First-principles data

compound, symmetry, system, theory, remark, result
Al4N2AsSb, "P3m1, trigonal", under 10 GPa, MS2, -, electronic DOS in a window of about ±0.2 eV centered on the Fermi energy 0.249 states/eV per atom
Pb4CdSe2Te3, R3m, -, r²SCAN, -, theoretical minimum direct energy gap 1.052 eV
intermetallic Sc3Co2Ga, "P4/mmm, tetragonal", alternating spin-up and spin-down (110) planes, r²SCAN, doubtful: it includes the strain energy of another functional's geometry, ΔE vs. the FM-initialized calculation 144.6 meV per Co atom
intermetallic Co4Ga, "I4/m, tetragonal", under biaxial strain of -3.6% in the (001) plane, r²SCAN, -, theoretical bandgap 0.00 eV
intermetallic BaRh3Sn2, "P6/mmm, hexagonal", -, HSE06, doubtful: it includes the strain energy of another functional's geometry, ΔHf -0.74 eV/atom
CoCu, P-6m2, at 2 GPa, MEAM (force field), -, ΔH relative to P3m1 56.16 meV atom⁻¹
C5N4, R3c, +4.5% shear strain between [1-100] and [11-20], HSE06+D3, doubtful, harmonic mean of the directional hole effective masses 3.062 mₑ
barium lead tin oxide BaPbSn2O6, "R32, rhombohedral", -, LC-ωPBE, -, theoretical bandgap 7.93 eV
Hf2Zr2C3O, "R-3m, rhombohedral", -, GGA-PBEsol, without LO-TO splitting, highest-frequency Γ mode without LO–TO splitting 655 1/cm
intermetallic Ni2PdIn4, "R-3m, rhombohedral", -, GGA-PBEsol, -, wavenumber of the lowest-lying optical phonon at the Brillouin zone centre (negative if imaginary) 85.44 1/cm
cadmium zinc telluride CdZnTe2, "Pmm2, orthorhombic", -, GGA-PBEsol, -, volume per atom 31.0 Å^3/atom
silver gold tin oxide AgAuSnO2, "C2/c, monoclinic", with the lattice vectors of AgAuPbO2, r²SCAN, -, Debye temperature (elastic) 181.6 K